Computed values

According to PBEsol, In₆PAs₅ (P3m1, no. 156) ((0001) in-plane biaxial strain of +2.4%, no out-of-plane cell relaxation) has a lowest q = 0 optical phonon frequency ν_opt (minus sign if imaginary) of 28.29 1/cm.

At the PET-MAD-S 1.6 (machine-learned potential) level, Li2AgAl (Fm-3m) (on the lattice of Li2AgSn) shows a lowest q = 0 optical phonon frequency ν_opt (minus sign if imaginary) of 90.56 1/cm.

At the PET-OMat-S (machine-learned potential) level, SnSi₂Ge₃ (I4̄m2, no. 119) ((001) in-plane biaxial strain of +1.5%, no out-of-plane cell relaxation) shows a lowest q = 0 optical phonon frequency ν_opt (minus sign if imaginary) of 63.75 1/cm.

According to r2SCAN, Al₂CuNi (P4/mmm, no. 123) (+3% uniaxial strain parallel to [001]) has a lowest q = 0 optical phonon frequency ν_opt (minus sign if imaginary) of 151.7 1/cm.

At the PBE level, Al₂SbAs (P4̄m2, no. 115) shows a lowest q = 0 optical phonon frequency ν_opt (minus sign if imaginary) of 79.24 1/cm.

According to PET-OMat-S (machine-learned potential), InScYN₃ (Imm2, no. 44) has a lowest q = 0 optical phonon frequency ν_opt (minus sign if imaginary) of 116.4 1/cm.

According to PBEsol, Cd4SSeTe2 (Pm) (+3% biaxial strain in the (001) plane, other dimensions held) has a lowest q = 0 optical phonon frequency ν_opt (minus sign if imaginary) of 31.21 1/cm.

At the MACE-MPA-0 (machine-learned potential) level, W3Pt2Si4 (C2/m) shows a lowest q = 0 optical phonon frequency ν_opt (minus sign if imaginary) of 76.12 1/cm.

At the r2SCAN level, a sheet of Sc2Se2Te (+1.2% biaxial strain in its plane) shows a lowest q = 0 optical phonon frequency ν_opt (minus sign if imaginary) of 58.35 1/cm.

At the r2SCAN+D4 level, beta-InSe (P6₃/mmc, no. 194) ((0001) in-plane biaxial strain of +1.6%, no out-of-plane cell relaxation) shows a lowest q = 0 optical phonon frequency ν_opt (minus sign if imaginary) of 14.89 1/cm.

At the PBEsol level, Mg2ZnO3 (I4/mmm) (+0.8% uniaxial strain along [100]) shows a lowest q = 0 optical phonon frequency ν_opt (minus sign if imaginary) of 156.7 1/cm.

At the PBEsol level, Al₂GaInO₆ (P3̄m1, no. 164) shows a lowest q = 0 optical phonon frequency ν_opt (minus sign if imaginary) of 105.7 1/cm.